DFT results

Calculations on the gas-phase dissociation RuOCl3 → RuCl3 + O with PBE0-D3(BJ)//ωB97X-D3(BJ) (remark: not checked against measurements) yield a bond dissociation energy at 0 K of 4.00 eV.

With PBE0-D3(BJ)//ωB97X-D3(BJ), we obtain for the gas-phase dissociation SiF2(SMe) → SiF2 + SMe (remark: not checked against measurements) a bond dissociation energy at 0 K of 1.80 eV.